DFT results

compound & symmetry & case & method & work function [eV] \\
\hline
orthorhombic Ti$_{3}$NSe (110) surface & Cmcm, #63 & t$_{film}$ = 6.1 Å & PBEsol & 3.6 \\
tetragonal Nb$_{2}$MnPd (110) surface & P4/mmm, #123 & t$_{film}$ = 8.1 Å & r2SCAN & 4.2 \\
hexagonal Pd$_{6}$Ge$_{2}$S (10$\bar{1}$0) surface & P$\bar{6}$2m, #189 & t$_{film}$ = 6.0 Å & HSE12s & 4.7 \\
tetragonal YHfIr$_{2}$ (110) surface & P4/mmm, #123 & t$_{film}$ = 4.5 Å & vdW-DF2 & 4.1 \\